First-principles data

We ran PBEsol + defect scattering theory on a Mg-for-Al substitution in monoclinic AlCu (C2/m) (the 4i Al site whose nearest neighbor is Cu at 2.50 Å, cell with β = 125°) (remark: not checked against measurements) and found that its Δρ_0,avg/c in the dilute limit is 1.41 μΩ cm per at.%.

When an O atom (bonded to 2 Ga and 1 Zn; 3.56 Å from the defect) at an O vacancy holding one H (charge +1; as H on metal; the missing O was bonded to 2 Ga and 1 Zn; nearest metals Zn at 2.2 Å, Ga at 2.2 Å, Ga at 2.4 Å, Zn at 2.8 Å and Ga at 3.2 Å) in a-InGaZnO4 is calculated with HSE06 on r2SCAN geometries (remark: such values missed their lab check; a learned potential made the glass), the NQCC C_Q for ¹⁷O is 5.02 MHz.